Task: estimate the r2SCAN result for BaCdGaF7 [#15].
Answer: principal EFG component Vzz at the Ba site 5.44 ×10²¹ V/m², electric field gradient asymmetry η at the barium nucleus 0.33, Ba quadrupolar coupling magnitude 31.1 MHz, highest Ba NQR frequency 15.8 MHz, principal EFG component Vzz at the Ga site -2.20 ×10²¹ V/m² and electric field gradient asymmetry η at the gallium nucleus 0.82

Task: estimate the r2SCAN+U result for Li2UBr6 [#12].
Answer: principal EFG component Vzz at the Li site -0.047 ×10²¹ V/m², electric field gradient asymmetry η at the lithium nucleus 0.32, Li quadrupolar coupling magnitude 0.046 MHz and highest Li NQR frequency 0.023 MHz

Task: estimate the r2SCAN result for SrCuZnGa2 [I-4m2].
Answer: principal EFG component Vzz at the Sr site 0.98 ×10²¹ V/m², electric field gradient asymmetry η at the strontium nucleus 0.00, Sr quadrupolar coupling magnitude 7.26 MHz, highest Sr NQR frequency 1.21 MHz, principal EFG component Vzz at the Cu site 0.19 ×10²¹ V/m² and electric field gradient asymmetry η at the copper nucleus 0.00

Task: estimate the r2SCAN result for TiPd9Zn2 [P4/mmm].
Answer: principal EFG component Vzz at the Ti site -0.50 ×10²¹ V/m², electric field gradient asymmetry η at the titanium nucleus 0.00, Ti quadrupolar coupling magnitude 2.98 MHz, highest Ti NQR frequency 0.639 MHz, principal EFG component Vzz at the Zn site 0.36 ×10²¹ V/m² and electric field gradient asymmetry η at the zinc nucleus 0.00

Task: estimate the r2SCAN result for Sr2ZnSbS5 [Cmc21].
Answer: principal EFG component Vzz at the Zn site 7.70 ×10²¹ V/m², electric field gradient asymmetry η at the zinc nucleus 0.41, Zn quadrupolar coupling magnitude 22.7 MHz, highest Zn NQR frequency 6.61 MHz, principal EFG component Vzz at the Sb site -7.29 ×10²¹ V/m² and electric field gradient asymmetry η at the antimony nucleus 0.03

Task: estimate the r2SCAN+rVV10 result for AlPSe [#11].
Answer: principal EFG component Vzz at the Al site -2.92 ×10²¹ V/m², electric field gradient asymmetry η at the aluminum nucleus 0.23, Al quadrupolar coupling magnitude 10.4 MHz, highest Al NQR frequency 3.07 MHz, principal EFG component Vzz at the P site -10.6 ×10²¹ V/m² and electric field gradient asymmetry η at the phosphorus nucleus 0.67

Task: estimate the r2SCAN result for Co4BP3 [#6].
Answer: principal EFG component Vzz at the B site -0.92 ×10²¹ V/m², electric field gradient asymmetry η at the boron nucleus 0.67, B quadrupolar coupling magnitude 0.907 MHz and highest B NQR frequency 0.486 MHz

Q: What does r2SCAN+rVV10 give for C32H34N4O2 [#2]?
A: The principal EFG component Vzz at the O site is 19.9 ×10²¹ V/m², the electric field gradient asymmetry η at the oxygen nucleus is 0.95, the O quadrupolar coupling magnitude is 12.3 MHz and the highest O NQR frequency is 3.28 MHz.

Task: estimate the r2SCAN+U result for Cu2PtO4 [C2/m].
Answer: principal EFG component Vzz at the Cu site 17.2 ×10²¹ V/m², electric field gradient asymmetry η at the copper nucleus 0.26, Cu quadrupolar coupling magnitude 91.3 MHz and highest Cu NQR frequency 46.2 MHz

Task: estimate the r2SCAN+rVV10 result for KHg2InSe4 [#23].
Answer: principal EFG component Vzz at the K site 0.63 ×10²¹ V/m², electric field gradient asymmetry η at the potassium nucleus 0.56, K quadrupolar coupling magnitude 0.925 MHz, highest K NQR frequency 0.486 MHz, principal EFG component Vzz at the In site -0.49 ×10²¹ V/m² and electric field gradient asymmetry η at the indium nucleus 0.76

Q: What does r2SCAN give for TiCo2Ga5 [#139]?
A: The principal EFG component Vzz at the Ti site is 0.20 ×10²¹ V/m², the electric field gradient asymmetry η at the titanium nucleus is 0.00, the Ti quadrupolar coupling magnitude is 1.17 MHz, the highest Ti NQR frequency is 0.251 MHz, the principal EFG component Vzz at the Co site is -0.60 ×10²¹ V/m² and the electric field gradient asymmetry η at the cobalt nucleus is 0.00.

Q: What does r2SCAN give for ordered PdSn0.25Si0.75 [#6]?
A: The principal EFG component Vzz at the Sn site is -9.10 ×10²¹ V/m² and the electric field gradient asymmetry η at the tin nucleus is 0.12.

Task: estimate the r2SCAN+rVV10 result for La2ZnSb [#38].
Answer: principal EFG component Vzz at the Zn site 2.61 ×10²¹ V/m², electric field gradient asymmetry η at the zinc nucleus 0.44, Zn quadrupolar coupling magnitude 7.70 MHz, highest Zn NQR frequency 2.23 MHz, principal EFG component Vzz at the Sb site -8.08 ×10²¹ V/m² and electric field gradient asymmetry η at the antimony nucleus 0.20

Q: What does r2SCAN give for TlMnAs3S6 [#159]?
A: The principal EFG component Vzz at the As site is -19.2 ×10²¹ V/m², the electric field gradient asymmetry η at the arsenic nucleus is 0.31, the As quadrupolar coupling magnitude is 144 MHz and the highest As NQR frequency is 73.3 MHz.

Q: What does r2SCAN+rVV10 give for C11H5AuCl2F5N [#2]?
A: The principal EFG component Vzz at the N site is -3.46 ×10²¹ V/m², the electric field gradient asymmetry η at the nitrogen nucleus is 0.03, the N quadrupolar coupling magnitude is 1.71 MHz and the highest N NQR frequency is 1.30 MHz.

Task: estimate the r2SCAN result for ScMnCu4In2 [P4/mmm].
Answer: principal EFG component Vzz at the Sc site -0.80 ×10²¹ V/m², electric field gradient asymmetry η at the scandium nucleus 0.00, Sc quadrupolar coupling magnitude 4.24 MHz, highest Sc NQR frequency 0.908 MHz, principal EFG component Vzz at the Mn site 0.85 ×10²¹ V/m² and electric field gradient asymmetry η at the manganese nucleus 0.00

Q: What does r2SCAN+rVV10 give for BaSrRhGa [#160]?
A: The principal EFG component Vzz at the Ba site is -9.41 ×10²¹ V/m², the electric field gradient asymmetry η at the barium nucleus is 0.00, the Ba quadrupolar coupling magnitude is 53.7 MHz, the highest Ba NQR frequency is 26.8 MHz, the principal EFG component Vzz at the Sr site is -2.12 ×10²¹ V/m² and the electric field gradient asymmetry η at the strontium nucleus is 0.00.

Task: estimate the r2SCAN+U result for CuSn(BO3)2 [P-1].
Answer: principal EFG component Vzz at the Cu site -22.2 ×10²¹ V/m², electric field gradient asymmetry η at the copper nucleus 0.02, Cu quadrupolar coupling magnitude 118 MHz, highest Cu NQR frequency 59.1 MHz, principal EFG component Vzz at the Sn site -9.50 ×10²¹ V/m² and electric field gradient asymmetry η at the tin nucleus 0.15

Task: estimate the r2SCAN result for Sc2IrPdGa4 [#38].
Answer: principal EFG component Vzz at the Pd site 5.94 ×10²¹ V/m², electric field gradient asymmetry η at the palladium nucleus 0.08, Pd quadrupolar coupling magnitude 94.7 MHz and highest Pd NQR frequency 28.4 MHz

Q: What does r2SCAN give for Ca2AgAu2Zn [#72]?
A: The principal EFG component Vzz at the Zn site is 1.31 ×10²¹ V/m², the electric field gradient asymmetry η at the zinc nucleus is 0.85, the Zn quadrupolar coupling magnitude is 3.85 MHz and the highest Zn NQR frequency is 1.04 MHz.

Q: What does r2SCAN give for Nb4FeCo [#97]?
A: The principal EFG component Vzz at the Nb site is -4.66 ×10²¹ V/m², the electric field gradient asymmetry η at the niobium nucleus is 0.87, the Nb quadrupolar coupling magnitude is 36.1 MHz, the highest Nb NQR frequency is 5.63 MHz, the principal EFG component Vzz at the Fe site is 0.32 ×10²¹ V/m² and the electric field gradient asymmetry η at the iron nucleus is 0.00.

Q: What does r2SCAN give for YIrAl2 [Cmcm]?
A: The principal EFG component Vzz at the Y site is -11.1 ×10²¹ V/m², the electric field gradient asymmetry η at the yttrium nucleus is 0.67, the principal EFG component Vzz at the Al site is 2.72 ×10²¹ V/m², the electric field gradient asymmetry η at the aluminum nucleus is 0.19, the Al quadrupolar coupling magnitude is 9.65 MHz and the highest Al NQR frequency is 2.88 MHz.

Task: estimate the r2SCAN+U+rVV10 result for KCuSbI6 [C2].
Answer: principal EFG component Vzz at the K site -0.95 ×10²¹ V/m², electric field gradient asymmetry η at the potassium nucleus 0.21, K quadrupolar coupling magnitude 1.38 MHz, highest K NQR frequency 0.696 MHz, principal EFG component Vzz at the Cu site -2.15 ×10²¹ V/m² and electric field gradient asymmetry η at the copper nucleus 0.93

Task: estimate the r2SCAN result for Y2NbIr4Ga3 [#115].
Answer: principal EFG component Vzz at the Y site 0.90 ×10²¹ V/m², electric field gradient asymmetry η at the yttrium nucleus 0.47, principal EFG component Vzz at the Nb site 0.81 ×10²¹ V/m², electric field gradient asymmetry η at the niobium nucleus 0.00, Nb quadrupolar coupling magnitude 6.30 MHz and highest Nb NQR frequency 1.05 MHz